DFT results

Crystal	Case	Theory	Result
first transition state in the aqueous cleavage of the Ge-Ge bond of GeH(GeH3)(OH)-GeH3 (a cluster model of germanium) by F⁻ with NH4⁺	3 further explicit waters, etchant at 1 mol/L, its parts already together, direct path with no adduct; at this point: Ge-F forms and Ge-Ge breaks	ωB97M-V/SMD//B3LYP-D4	Wiberg bond order (WBO) of the germanium–germanium bond to the leaving group 0.21; IAO atomic charge at the Ge centre 1.01 e; IAO-derived partial atomic charge on the Ge being displaced -0.35 e; Wiberg index of the developing Ge···F bond 0.51
first intermediate in the aqueous cleavage of the Ge-Ge bond of Ge(OH)F2-GeH3 (a cluster model of germanium) by HF2⁻	3 further explicit waters, etchant at 1 mol/L, associative path; at this point: adduct	ωB97M-V/SMD//B3LYP-D4	Wiberg bond order (WBO) of the germanium–germanium bond to the leaving group 0.91; IAO atomic charge at the Ge centre 1.44 e; IAO-derived partial atomic charge on the Ge being displaced 0.26 e
first transition state in the aqueous oxidation of the Ge-Ge bond of Ge(OH)3-GeH3 (a cluster model of germanium) by peracetic acid with HF	3 further explicit waters, etchant at 1 mol/L, its parts already together, multistep oxidation; at this point: Ge-F forms	ωB97M-V/SMD//B3LYP-D4	Wiberg bond order (WBO) of the germanium–germanium bond to the leaving group 0.92; IAO atomic charge at the Ge centre 1.32 e; IAO-derived partial atomic charge on the Ge being displaced 0.33 e; Wiberg index of the developing Ge···F bond 0.07
second transition state in the aqueous cleavage of the Ge-Ge bond of Ge(OGeH3)3-GeH3 (a cluster model of germanium under its native oxide) by HF	3 further explicit waters, etchant at 1 mol/L, associative path; at this point: Ge-Ge breaks	ωB97M-V/SMD//B3LYP-D4	Wiberg bond order (WBO) of the germanium–germanium bond to the leaving group 0.13; IAO atomic charge at the Ge centre 1.75 e; IAO-derived partial atomic charge on the Ge being displaced -0.37 e